Calculations on Ba2Zn3S5 (Cmmm) with r²SCAN yield a density of states within about 0.2 eV of the Fermi level of 0.100 states/eV per atom.
As measured, NiCo (Fm-3m) has an ordered moment of 1.8 μB (for Co, neutron diffraction). With PBEsol+SOC, we obtain for NiCo (R-3m) a density of states within about 0.2 eV of the Fermi level of 1.126 states/eV per atom, a largest spin moment on one atom of 1.645 μB and a largest orbital moment on one atom, in size of 0.069 μB.